formula, space group, system, method, remark, result
orthorhombic Ge2 Pd1 Pt1, "Pmn2_1, orthorhombic", -, DFT (LDA), -, density of states within about 0.4 eV of the Fermi level 0.271 states/eV per atom; energy of mixing from PtGe and PdGe in the Pnma structure -12.64 meV/atom
TaNbC, Cm, "P substituting for C (site 2 of 2), 16.7% P", DFT-PBEsol, -, density of states within about 0.4 eV of the Fermi level 0.399 states/eV per atom
orthorhombic C1 N3 Ta4, "Fmm2, orthorhombic", -, DFT-PBEsol, -, density of states within about 0.4 eV of the Fermi level 0.336 states/eV per atom; energy of mixing from TaC and TaN in the P-6m2 structure -32.48 meV/atom
orthorhombic Mo1 Ta3 W4, "Pmm2, orthorhombic", "Nb on the Ta site (12-fold site), 16.7% Nb", DFT (LDA), -, density of states within about 0.4 eV of the Fermi level 0.775 states/eV per atom
fluorite-type CoSi2, Fm-3m, "Ge substituting for Si, 1 in 16", DFT-PBE, -, density of states within about 0.4 eV of the Fermi level 0.351 states/eV per atom
cubic Hf1 Ir3, "Pm-3m, cubic", "Cu on the Ir site, 1 in 24", DFT-PBE, -, density of states within about 0.4 eV of the Fermi level 0.711 states/eV per atom
trigonal Al6 N5 P1, "P3m1, trigonal", "neutral N vacancy (site 2 of 5), 36-atom cell", DFT-PBEsol, -, density of states within about 0.4 eV of the Fermi level 0.165 states/eV per atom
cubic Sn1 Zr3, "Fm-3m, cubic", -, DFT-PBEsol, -, density of states within about 0.4 eV of the Fermi level 1.181 states/eV per atom
cubic Be1 Mn4 Os3 Ti8, "Pm-3m, cubic", -, DFT-PBEsol, doubtful, density of states within about 0.4 eV of the Fermi level 0.839 states/eV per atom; spin polarisation near the Fermi level -15.34 %; largest spin moment on one atom 0.465 μB
monoclinic Hf2 N6 Nb1 Zr3, "P2/m, monoclinic", -, RPBE, -, density of states within about 0.4 eV of the Fermi level 0.328 states/eV per atom
rhombohedral ordered Hf0.2Ti0.8N, "R-3m, rhombohedral", "neutral Hf vacancy, 40-atom cell", DFT-PBEsol, -, density of states within about 0.4 eV of the Fermi level 0.366 states/eV per atom
trigonal ordered GaP0.5Sb0.5, "P3m1, trigonal", "S on the Sb site, 1 in 9", DFT (LDA), doubtful, density of states within about 0.4 eV of the Fermi level 0.126 states/eV per atom
trigonal C1 Ge2 Sn3, "P3m1, trigonal", "neutral Sn vacancy (next to 1 C), 24-atom cell", SCAN, -, density of states within about 0.4 eV of the Fermi level 0.310 states/eV per atom
trigonal Mo1 S3 Ta1 Te1, "P3m1, trigonal", "neutral S vacancy (site 1 of 3), 24-atom cell", PBE+D3(BJ), -, density of states within about 0.4 eV of the Fermi level 0.593 states/eV per atom
AgAl4, P-6m2, -, DFT-r2SCAN, -, density of states within about 0.4 eV of the Fermi level 0.337 states/eV per atom
rhombohedral C1 Hf2 N4 Ti3, "R-3m, rhombohedral", "neutral Ti vacancy (site 2 of 2), 40-atom cell", DFT-PBEsol, -, density of states within about 0.4 eV of the Fermi level 0.344 states/eV per atom